Simulation summary

hydroxylated (-111) surface of monoclinic HfO2 with terminal and bridging OH coverages of 2.3 and 2.3 nm⁻², respectively, inhibitor layer of butanethiol (bound by BuSH + OH* → C4H9S* + H2O), lateral cell area: 1.31 nm² by rev-vdW-DF2//r2SCAN+rVV10 (remark: r2SCAN+rVV10 missed its lab check on layers' densities and losses; the full layer is unfavourable at 200 °C and 100 Pa) -> full-layer coverage, until sites run out or further molecules gain over 0.7 eV less than the first 3.8 molecules per nm²
amorphous SiO2 with 4.1×10¹⁴ OH/cm², reaction [C6H5O]* + MoO2Cl2 → Cl* + [C6H5O]MoO2Cl at a full inhibitor layer of phenol (bound by phenol + OH* → C6H5O* + H2O; 4.1 per nm²), supercell area 1.45 nm², p_gas = 10 Pa by transition-state theory on r2SCAN+rVV10 (remark: not checked against measurements; one patch of a glass that a learned potential made; the slab has a lower form; with estimated vibrations) -> activation energy of the reaction from the adsorbed state, from the local Arrhenius slope at 400 °C 2.09 eV, log10 of the forward prefactor in s⁻¹ at 400 °C, with the adsorbed state as the initial state 12.4, lg(k/s⁻¹) for the reaction starting from the adsorbed state, 400 °C -3.3, base-10 logarithm of the reverse rate coefficient in s⁻¹ at 400 °C 4.8, log10 of the probability of reaction per gas-surface collision at 400 °C -17.1
bare TiN(100), reaction GaCl3 → GaCl2* + Cl* at a full inhibitor layer of butanethiol (bound by BuSH → C4H9S* + ½ H2; 5.6 per nm²), 1.78 nm² cell by r2SCAN+rVV10 (remark: not checked against measurements; from a constrained structure, not a true saddle; the inhibitors move aside, over an unknown barrier; the reference layer relaxed to a lower form; the top may be a constrained point on the way into the layer) -> E_TS − E(separated reactants) 1.02 eV, increase in TS energy caused by the inhibitor, relative to the uninhibited surface, each at its best site 4.07 eV